DFT results

NiAl12 (001) surface (No. 204), film thickness 3.7 Å by r2SCAN+rVV10 -> work function 4.06 eV
HfPtCuIn (110) surface (No. 216), film thickness 4.6 Å by r2SCAN -> average nearest-neighbor distance 2.725 angstrom, film thickness t from the outermost nuclear positions 3.034 angstrom, minimum interatomic distance 2.628 angstrom
In3Ga5N4As4 (No. 156) by LDA -> calculated highest occupied to lowest unoccupied eigenvalue gap 0.000 eV
Hf6NiPd5Ga6 (P-6), middle pair by PBEsol -> electronic DOS in a window of about ±0.4 eV centered on the Fermi energy 0.433 states/eV per atom, pair interaction energy E_int (negative values indicate attraction) -0.024 eV
AuIn3 (Pmmn) by r2SCAN+D3(BJ)-ATM+SOC -> calculated bandgap 0.00 eV
2H-TaSe2 (No. 194), Mg incorporated on the Ta sublattice (Mg_Ta), 1 out of 8 by r2SCAN+D3(BJ) (remark: doubtful: the cells may differ in a second way, such as a distortion that only some of them made, so their differences needn't come from the stated change) -> electronic DOS in a window of about ±0.4 eV centered on the Fermi energy 0.517 states/eV per atom
ZrMo2N3 (No. 193) by PET-OMat-S (machine-learned potential) -> bulk modulus B 289 GPa
Ni2AgIn (No. 187), Zn incorporated on the In sublattice (Zn_In) (9-fold site), 1 out of 9 by r2SCAN -> electronic DOS in a window of about ±0.4 eV centered on the Fermi energy 0.919 states/eV per atom
Zn3GaO4 (No. 121), Pb incorporated on the Ga sublattice (Pb_Ga), 1 out of 4 by AM05 -> electronic DOS in a window of about ±0.4 eV centered on the Fermi energy 0.091 states/eV per atom
Zn4Se2TeS (Pm) by vdW-DF3-opt1 (remark: doubtful: it includes the strain energy of another functional's geometry) -> Zn2SeTe–Zn2SeS mixing energy (R3m endmembers as reference) 17.29 meV atom⁻¹
TiFeCoGa (110) surface (No. 216), film thickness 6.1 Å by r2SCAN (remark: doubtful) -> electronic DOS in a window of about ±0.2 eV centered on the Fermi energy 0.704 states/eV per atom, spin polarisation in the vicinity of the Fermi level -39.86 %, maximum site-projected spin moment 2.644 μ_B
CaTi2WO8 (100) surface (No. 12), film thickness 10.5 Å by r2SCAN -> ionisation energy 7.00 eV
rock-salt SnAs (110) surface, film thickness 16.2 Å by PBEsol -> electronic DOS in a window of about ±0.2 eV centered on the Fermi energy 0.426 states/eV per atom
MgRuO4 (Pnc2), neutral Ru-on-Mg antisite, 24-atom cell by LDA -> electronic DOS in a window of about ±0.4 eV centered on the Fermi energy 0.644 states/eV per atom
Ca2PtAu (P21/m), (010) surface, 6.6 Å film by HSE06 -> electronic DOS in a window of about ±0.2 eV centered on the Fermi energy 0.422 states/eV per atom
Sr3Ga2O6 (No. 139) by PBEsol -> harmonic mean of the directional hole effective masses 1.074 m_e, G_VRH 57.00 GPa, VRH Young's modulus 148.0 GPa, elastic modulus C11 179.1 GPa, elastic modulus C12 136.5 GPa